When the initial uptake of tricarbonyl(trimethylenemethane)ruthenium with no inhibitor on bare Ru(0001) versus α-cristobalite SiO2(101) with 4.9 single silanols per nm² (p_precursor = 10 Pa) is calculated with transition-state theory on r2SCAN+rVV10 (no better than guessing on published processes) (remark: this method missed its lab check on sticking probabilities; first steps on ideal surfaces, not a film's selectivity; the limits are for a further step that takes 1 s or no time; this approach missed its lab check on selectivity; uptake on Ru(0001) may be too high; uptake on hydroxylated cristobalite may be too low), the lower limit of log10 of the uptake rate on Ru(0001) over that on hydroxylated cristobalite (250 °C) is 10.6, the lower limit of log10 of the uptake rate on Ru(0001) over that on hydroxylated cristobalite (350 °C) is 9.7, the upper limit of log10 of the uptake rate on Ru(0001) over that on hydroxylated cristobalite (250 °C) is 12.3 and the upper limit of log10 of the uptake rate on Ru(0001) over that on hydroxylated cristobalite (350 °C) is 13.1.